Computed values

1. Ge₁₅P (R3̄m, rhombohedral), dopants on nearby sites: r2SCAN meta-GGA density of electronic states g(E) within roughly 0.4 eV on either side of the Fermi level 0.087 states/eV per atom
2. (112̄0) In₂CS surface (P3m1, trigonal), t_film = 3.8 Å: DFT (PBEsol) calculated lowest direct bandgap 1.514 eV